Compound, System, Method, Remark, Thermodynamic transition level ε(+1/0) relative to the 4H-SiC valence band maximum [eV], Thermodynamic transition level ε(0/-1) relative to the 4H-SiC valence band maximum [eV]
interstitial H near the interface of nitrided SiO2 on the polar faces of 4H-SiC, "0.3 Å into the amorphous SiO2 from interface 2, the C face, (000-1), of 4H-SiC against nitrided SiO2, bonded to 1 N at charge +1, bonded to 1 C at charge -1", TASK, one site in one model; a metastable level in HSE06; includes a wider rearrangement of the stack; its rebonding leaves an atom further out short of a bond; the same calculation in HSE06 missed its lab check, 0.80, 1.22